compound, space group, system, theory, remark, result
α-quartz silicon(IV) oxide, P3_221, "tellurium replacing oxygen (Te_O), charge +1, spin 1/2, about C1 symmetry", PBEsol on HSE06 geometries, -, spin population summed over all O atoms 0.28 electrons; spin population summed over all Si atoms 0.02 electrons; spin population summed over all Te atoms 0.71 electrons
monoclinic hafnium(IV) oxide, -, "defect pair of the lithium interstitial and strontium replacing hafnium (Li_i–Sr_Hf), net spin 1 μB at charge +2 and 0 μB at charge +1", HSE, the host also self-traps holes; such energies were too low in their lab check, vertical photoionization energy for hole emission from charge state +2 1.68 eV
Ir (iridium), Fm-3m, "kink on the close-packed B-type step (triangular microfacet) on the (111) surface, unreconstructed, from the vicinal (17 19 9) surface with kinks 12.2 Å apart and terraces 7.8 Å wide", r2SCAN+rVV10 on rescaled PBEsol geometries, this method missed its lab check; not converged with the slab's thickness or the k-mesh, "kink creation energy 357 meV; average distance between independent, thermally generated kinks as estimated at 25 °C 150000 nm; average distance between independent, thermally generated kinks as estimated at 200 °C 860 nm; average distance between independent, thermally generated kinks as estimated at 400 °C 64 nm"
"Si(111), with one OH on each top Si atom, after replacing 2.6 OH per nm² by F", -, "reaction OH(surface) + 1/2 F2(g) → F(surface) + 1/2 O2(g) + 1/2 H2(g), 1.15 nm² cell", RPBE//r2SCAN+rVV10, r2SCAN+rVV10 missed its lab check on metals, mean reaction energy between zero coverage and this coverage -0.72 eV
V_O + N near the interface of m-HfO2(001) on amorphous SiO2, -, 2.5 Å into the monoclinic HfO2 from interface 1, r²SCAN, one site in one model; shallow levels aren't counted; includes a wider rearrangement of the stack, "preferred charge state with E_F at the top of the valence band of monoclinic HfO2 4 e; charge state of lowest formation energy, Fermi level at the CBM of monoclinic HfO2 -1 e"
bixbyite diindium trioxide, Ia-3, "defect pair of an indium vacancy and gallium replacing indium (V_In–Ga_In), on the In site with 6 O neighbours at a mean 2.19 Å and the In site with 6 O neighbours at a mean 2.19 Å, net spin 2 μB at charge +1 and 1 μB at charge 0", DD-r2SCAN, the same atoms are lower as another defect; the host also self-traps holes; such values missed their lab check, vertical emission energy for radiative capture of a hole by the defect in charge state 0 0.34 eV; vertical photoionization energy for hole emission from charge state +1 2.59 eV